initially bare Cu(100), after adsorbing 1.0 N per nm², 1.01 nm² cell by r2SCAN+rVV10 (remark: this method missed its lab check on level shifts) -> Φ 4.69 eV, work function change relative to the unmodified surface 0.10 eV
N adatom layer on the (111) face of molybdenum, in-plane cell area 1.2 nm² by rev-vdW-DF2 -> work function for an areal density of 0.8 adsorbates per nm² 4.27 eV, average Bader charge per adsorbate at a coverage of 0.8 nm⁻² -1.29 e, work function for an areal density of 5.8 adsorbates per nm² 4.28 eV, average Bader charge per adsorbate at a coverage of 5.8 nm⁻² -1.31 e
MoP (molybdenum monophosphide) (space group P-6m2), isolated 1.75 nm thick (0001) slab, 11-atomic-layer slab with two P-terminated surfaces by PBEsol on rescaled r2SCAN geometries (remark: this method missed its lab check on elements' work functions) -> work function Φ 5.51 eV
NiAl(110) slab, initially bare, with Br surface coverage of 13.0 atoms per square nanometre, surface area of 0.92 nm² per cell by rev-vdW-DF2//r2SCAN+rVV10 (remark: a rebuilt layer, which a real surface needn't reach; r2SCAN+rVV10 missed its lab check on level shifts) -> Φ 6.09 eV, work function change relative to the unmodified surface 1.20 eV